Hf₂TaNbC₄ (space group R3̄m), neutral vacant Nb site, simulation box of 32 atoms
functional: BEEF-vdW
DOS within ~0.4 eV of E_F: 0.262 states/eV per atom

Sr2MnPt3Si4 (space group P-4m2)
functional: r²SCAN
DOS within ~0.4 eV of E_F: 0.426 states/eV per atom
electron spin polarization in an energy window around E_F: 0.39 %
maximum spin magnetic moment on a single atom: 3.524 μ_B

PtNi₂Cu₃ (space group Pm)
functional: MS0
DOS within ~0.4 eV of E_F: 0.945 states/eV per atom

Ru₂PtCuAl₂ (space group Cmmm), neutral antisite Ru on the Cu sublattice, simulation box of 24 atoms
functional: rev-vdW-DF2
DOS within ~0.4 eV of E_F: 0.754 states/eV per atom

Au₃AgZn₄ (space group R3̄m)
functional: HSE06
DOS within ~0.4 eV of E_F: 0.212 states/eV per atom

Ge₂Te₃, 2D sheet
functional: r²SCAN
DOS within ~0.4 eV of E_F: 0.420 states/eV per atom

Ti₅Co₃ (space group P6₃/mcm), neutral vacant Ti site (8-fold site), simulation box of 32 atoms
functional: PBEsol
DOS within ~0.4 eV of E_F: 1.110 states/eV per atom

Zr₄Ti₂NbN₇ (space group R3̄m)
functional: optB86b-vdW
DOS within ~0.4 eV of E_F: 0.397 states/eV per atom

Nb3Ru4Al (space group P4/mmm), neutral Nb-on-Al antisite, 32-atom cell
functional: HISS
DOS within ~0.4 eV of E_F: 0.476 states/eV per atom

Nb₂NiSi₂ (space group C2/m)
functional: BLYP
DOS within ~0.4 eV of E_F: 0.359 states/eV per atom

Ca₃Zn₂Ga₉ (space group C2/m), substitutional Ba impurity at the Ca site (12-fold site), 1 of 6 replaced
functional: PBEsol
DOS within ~0.4 eV of E_F: 0.349 states/eV per atom

Ti₃B₄ (space group Immm), substitutional Br impurity at the B site (3-fold site), with 25% bromine
functional: PBEsol
DOS within ~0.4 eV of E_F: 0.403 states/eV per atom

La₃Ni₈Sn (space group Cm), neutral vacant Ni site (site 1 of 4), simulation box of 36 atoms
functional: r²SCAN
DOS within ~0.4 eV of E_F: 0.684 states/eV per atom

CrB-type scandium monosilicide, substitutional Ir impurity at the Si site, 1 of 14 replaced
functional: LDA
DOS within ~0.4 eV of E_F: 0.609 states/eV per atom

Hf₄Co₇Si₆ (space group Im3̄m)
functional: PBEsol
DOS within ~0.4 eV of E_F: 0.501 states/eV per atom

antiperovskite Fe₃ZnC, substitutional Au impurity at the Zn site, 1 of 8 replaced
functional: MS1
DOS within ~0.4 eV of E_F: 0.789 states/eV per atom
electron spin polarization in an energy window around E_F: -33.22 %
maximum spin magnetic moment on a single atom: 2.355 μ_B

Ca2AgSi3 (space group Fmmm), Pt substituting for Ag, 1 in 4
functional: r²SCAN
DOS within ~0.4 eV of E_F: 0.226 states/eV per atom

Nb₂CSb (space group R3̄m), substitutional Ge impurity at the Sb site, 1 of 13 replaced
functional: r2SCAN+D3(BJ)
DOS within ~0.4 eV of E_F: 0.615 states/eV per atom

ZrIrIn₅ (space group P4/mmm), substitutional Hf impurity at the Zr site, 1 of 4 replaced
functional: LDA
DOS within ~0.4 eV of E_F: 0.452 states/eV per atom

Mn5Te6 (space group R-3)
functional: r²SCAN
remark: doubtful: it relaxed to a cell whose proportions differ from the given one's by over 8%
DOS within ~0.4 eV of E_F: 0.389 states/eV per atom
electron spin polarization in an energy window around E_F: 91.56 %
Hill-averaged shear modulus G_H: 16.74 GPa
Young's modulus E in the Hill approximation: 45.18 GPa
C11: 76.97 GPa
C12: 37.45 GPa

ZrNi6Al (space group P4/mmm), Zn substituting for Ni (next to 4 Al and 8 Ni), 1 in 24
functional: HSE06
DOS within ~0.4 eV of E_F: 0.171 states/eV per atom

Pd₃Sb₂S₂ (space group I2₁3)
functional: MN12-SX
DOS within ~0.4 eV of E_F: 0.198 states/eV per atom

SrPdZnGa₂ (space group I4̄m2), neutral antisite Zn on the Pd sublattice, simulation box of 25 atoms
functional: r²SCAN
DOS within ~0.4 eV of E_F: 0.429 states/eV per atom

Ba2FeNbO6 (space group P4/mmm), neutral Fe vacancy, 40-atom cell
functional: PBEsol
remark: not the ground state
DOS within ~0.4 eV of E_F: 0.100 states/eV per atom
electron spin polarization in an energy window around E_F: -53.43 %
net spin magnetisation per cell: 9.994 μ_B
maximum spin magnetic moment on a single atom: 2.675 μ_B

Mo₂CrPtN (space group P4/mmm), neutral vacant Mo site, simulation box of 30 atoms
functional: SOGGA11
DOS within ~0.4 eV of E_F: 0.968 states/eV per atom
electron spin polarization in an energy window around E_F: -0.39 %
net spin magnetisation per cell: 6.048 μ_B
maximum spin magnetic moment on a single atom: 1.326 μ_B

MnPtNi₂ (space group I4̄m2), substitutional Zn impurity at the Mn site, 1 of 8 replaced
functional: PBEsol
DOS within ~0.4 eV of E_F: 1.245 states/eV per atom
electron spin polarization in an energy window around E_F: 9.72 %
maximum spin magnetic moment on a single atom: 3.082 μ_B

Sc₂RhIn₈ (space group P4/mmm), neutral vacant In site (site 2 of 3), simulation box of 33 atoms
functional: SCAN+rVV10
DOS within ~0.4 eV of E_F: 0.383 states/eV per atom

FeCoAl (space group P3m1), neutral Fe-on-Co antisite (14-fold site), 36-atom cell
functional: LDA
DOS within ~0.4 eV of E_F: 0.843 states/eV per atom
electron spin polarization in an energy window around E_F: -4.76 %
net spin magnetisation per cell: 28.36 μ_B
maximum spin magnetic moment on a single atom: 2.470 μ_B

Hf₄SeS (space group P6̄m2), substitutional Ti impurity at the Hf site (3-fold site), 1 of 16 replaced
functional: PBEsol
DOS within ~0.4 eV of E_F: 0.492 states/eV per atom

MgGa₆Al (space group P4/mmm)
functional: r2SCAN+SOC
DOS within ~0.4 eV of E_F: 0.347 states/eV per atom

MgNiP (space group P4/nmm), substitutional Ca impurity at the Mg site, 1 of 16 replaced
functional: HSE06
DOS within ~0.4 eV of E_F: 0.355 states/eV per atom

Ti₂Mo₂C₃ (space group P1̄)
functional: PBEsol
DOS within ~0.4 eV of E_F: 0.446 states/eV per atom